When BMg [R$\bar{3}$m, #166] is calculated with PET-OMat-S (machine-learned potential), the volume is 13 Å^3/atom.

We ran optB86b-vdW on Al$_2$Mg$_2$S$_3$Te$_2$ [P$\bar{3}$m1, #164] (-0.8% equibiaxial strain in (0001)) and found that its volume is 24 Å^3/atom.